We ran ωB97M-V//ωB97X-D3(BJ) on the gas-phase protolysis WH2Cp2 + CH3OH → WH(CH3O)Cp2 + H2 and found that its Eckart tunneling factor at the highest transition state (100 °C) is 4.9, its Eckart tunneling factor at the highest transition state (200 °C) is 2.4, its Eckart tunneling factor at the highest transition state (300 °C) is 1.7 and its Eckart tunneling factor at the highest transition state (400 °C) is 1.5.
When the gas-phase reaction Ru(cymene) + Si(NH2)4 → RuH(NHSi(NH2)3)(cymene) (second reactant: a molecular model of an amino group; surface modeled: silicon nitride; cymene: p-cymene) is calculated with ωB97M-V//ωB97X-D3(BJ) (ωB97X-V for some structures) (remark: another of the model's groups binds in the highest saddle, which may lie too low), the Eckart tunneling factor at the highest transition state (100 °C, singlet path) is 1, the Eckart tunneling factor at the highest transition state (200 °C, singlet path) is 1, the Eckart tunneling factor at the highest transition state (300 °C, singlet path) is 1 and the Eckart tunneling factor at the highest transition state (400 °C, singlet path) is 1.
We ran ωB97M-V//ωB97X-D3(BJ) on the ligand-exchange pathway from ReCl5 + Si2H6 to ReHCl4 + SiH3SiH2Cl in the gas phase and found that its Eckart tunneling factor at the highest transition state (100 °C) is 1, its Eckart tunneling factor at the highest transition state (200 °C) is 1, its Eckart tunneling factor at the highest transition state (300 °C) is 1 and its Eckart tunneling factor at the highest transition state (400 °C) is 1.
We ran ωB97M-V//ωB97X-D3(BJ) on the gas-phase reaction MoH2Cp2 + Si(OH)(NH2)3 → MoH2(OSi(NH2)3)Cp + CpH (second reactant: a molecular model of a silanol on nitride; surface modeled: silicon nitride) and found that its Eckart tunneling factor at the highest transition state (100 °C) is 3.5, its Eckart tunneling factor at the highest transition state (200 °C) is 2.1, its Eckart tunneling factor at the highest transition state (300 °C) is 1.6 and its Eckart tunneling factor at the highest transition state (400 °C) is 1.4.
When the gas-phase abstraction SiH3Cl + H → SiH3 + HCl is calculated with ωB97M-V//ωB97X-D3(BJ), the Eckart tunneling factor at the highest transition state (100 °C) is 1.4, the Eckart tunneling factor at the highest transition state (200 °C) is 1.2, the Eckart tunneling factor at the highest transition state (300 °C) is 1.2 and the Eckart tunneling factor at the highest transition state (400 °C) is 1.1.
When the gas-phase oxidative addition Ru(chd)(CO)2 + H2O → RuH(chd)(OH)(CO)2 (chd: 1,3-cyclohexadiene) is calculated with ωB97M-V//ωB97X-D3(BJ), the Eckart tunneling factor at the highest transition state (100 °C) is 2.3, the Eckart tunneling factor at the highest transition state (200 °C) is 1.7, the Eckart tunneling factor at the highest transition state (300 °C) is 1.4 and the Eckart tunneling factor at the highest transition state (400 °C) is 1.3.
When the ligand-exchange pathway from WOF4 + BH3 to WH(O)F3 + BH2F in the gas phase is calculated with ωB97M-V//ωB97X-D3(BJ), the Eckart tunneling factor at the highest transition state (100 °C) is 1, the Eckart tunneling factor at the highest transition state (200 °C) is 1, the Eckart tunneling factor at the highest transition state (300 °C) is 1 and the Eckart tunneling factor at the highest transition state (400 °C) is 1.
When the gas-phase ligand exchange TiI4 + Al(N(CH3)2)3 → Ti(N(CH3)2)I3 + Al(N(CH3)2)2I is calculated with ωB97M-V//ωB97X-D3(BJ), the Eckart tunneling factor at the highest transition state (100 °C) is 1, the Eckart tunneling factor at the highest transition state (200 °C) is 1, the Eckart tunneling factor at the highest transition state (300 °C) is 1 and the Eckart tunneling factor at the highest transition state (400 °C) is 1.
When the gas-phase oxidative addition RhCl(CO)2 + CH3OH → RhH(CH3O)Cl(CO)2 is calculated with ωB97M-V//ωB97X-D3(BJ), the Eckart tunneling factor at the highest transition state (100 °C) is 2, the Eckart tunneling factor at the highest transition state (200 °C) is 1.5, the Eckart tunneling factor at the highest transition state (300 °C) is 1.3 and the Eckart tunneling factor at the highest transition state (400 °C) is 1.2.
When the gas-phase addition pathway from MoOCl4 + N2H4 to Mo(NH2NH)(OH)Cl4 is calculated with ωB97M-V//ωB97X-D3(BJ), the Eckart tunneling factor at the highest transition state (100 °C) is 7.9, the Eckart tunneling factor at the highest transition state (200 °C) is 3.3, the Eckart tunneling factor at the highest transition state (300 °C) is 2.2 and the Eckart tunneling factor at the highest transition state (400 °C) is 1.8.
When the gas-phase reaction CH3CH2OH + cyclo[OSiH2OSiH2OSiH2OSiH2] → CH3CH2OSiH2OSiH2OSiH2OSiH2OH (second reactant: a molecular model of a siloxane ring of four Si; surface modeled: silica) is calculated with ωB97M-V//ωB97X-D3(BJ), the Eckart tunneling factor at the highest transition state (100 °C) is 1.5, the Eckart tunneling factor at the highest transition state (200 °C) is 1.3, the Eckart tunneling factor at the highest transition state (300 °C) is 1.2 and the Eckart tunneling factor at the highest transition state (400 °C) is 1.1.
When the ligand-exchange pathway from SiHCl3 + AlI3 to SiCl3I + AlHI2 in the gas phase is calculated with ωB97M-V//ωB97X-D3(BJ), the Eckart tunneling factor at the highest transition state (100 °C) is 1, the Eckart tunneling factor at the highest transition state (200 °C) is 1, the Eckart tunneling factor at the highest transition state (300 °C) is 1 and the Eckart tunneling factor at the highest transition state (400 °C) is 1.
When the reaction of SiHCl3 with HCOOH to form SiHCl2OCHO and HCl in the gas phase is calculated with ωB97M-V//ωB97X-D3(BJ), the Eckart tunneling factor at the highest transition state (100 °C) is 1, the Eckart tunneling factor at the highest transition state (200 °C) is 1, the Eckart tunneling factor at the highest transition state (300 °C) is 1 and the Eckart tunneling factor at the highest transition state (400 °C) is 1.
When the reaction of MoOCl4 with N2H4 to form MoO(NH2NH)Cl3 and HCl in the gas phase is calculated with ωB97M-V//ωB97X-D3(BJ), the Eckart tunneling factor at the highest transition state (100 °C) is 1, the Eckart tunneling factor at the highest transition state (200 °C) is 1, the Eckart tunneling factor at the highest transition state (300 °C) is 1 and the Eckart tunneling factor at the highest transition state (400 °C) is 1.
When the gas-phase ligand exchange TaCl5 + Al(C2H5)3 → Ta(C2H5)Cl4 + Al(C2H5)2Cl is calculated with ωB97M-V//ωB97X-D3(BJ), the Eckart tunneling factor at the highest transition state (100 °C) is 1, the Eckart tunneling factor at the highest transition state (200 °C) is 1, the Eckart tunneling factor at the highest transition state (300 °C) is 1 and the Eckart tunneling factor at the highest transition state (400 °C) is 1.
We ran ωB97M-V//ωB97X-D3(BJ) on the ligand-exchange pathway from Rh(CH2CHCH2)(CO)2 + AlCl3 to RhCl(CO)2 + Al(CH2CHCH2)Cl2 in the gas phase and found that its Eckart tunneling factor at the highest transition state (100 °C) is 1, its Eckart tunneling factor at the highest transition state (200 °C) is 1, its Eckart tunneling factor at the highest transition state (300 °C) is 1 and its Eckart tunneling factor at the highest transition state (400 °C) is 1.